First-principles data

Within DFT-r2SCAN, an O vacancy adjacent to a F atom occupying an O lattice site in cubic Sc$_2$O$_3$ (in the q = +1 charge state) (remark: leaves out electrons in basins with no nucleus) is found to have a Q_Sc (Bader, single atom at r = 1.3 Å from the defect centre) of 1.79 e, a Q_O (Bader, single atom at r = 2.0 Å from the defect centre) of -1.41 e, a q$_{Bader}$(Sc) for one atom at 2.9 Å from the defect center (3rd highest in value of 3 site types there) of 1.86 e, a net Bader charge on a single Sc atom 2.9 Å from the defect centre, 2nd highest in value among 3 inequivalent sites there of 1.92 e, a Bader charge of Sc (mean over 2 atoms 2.9 Å from the defect's centre, the highest in value of 3 sorts there) of 2.06 e and a Q_O (Bader, single atom at r = 3.1 Å from the defect centre) of -1.38 e.